Computed values

Crystal & System & Functional & Remark & Core-level O 1s binding energy (from the vacuum level of the adsorbate-free surface, calibrated to one measured line) [eV] & Core-level O 1s binding-energy shift (relative to the substrate's own line) [eV] \\
\hline
a-SiO2 with OH coverage of 4.1 nm⁻² & surface O atom (bonded to Si, and to Al of the adsorbate; 2.2 Å below the adsorbate-free surface's top heavy atom) beside reacted AlHMe2 (split into C2H6Al (on O) and H (on Si)), coverage 0.69 per nm² & HSE06 ΔSCF on r2SCAN+rVV10 geometries & its lab check passed, but had no case like this; one small patch, and a learned potential made the glass; the surface is metastable, as it has a lower form; other products may be lower & 536.78 & -1.39 \\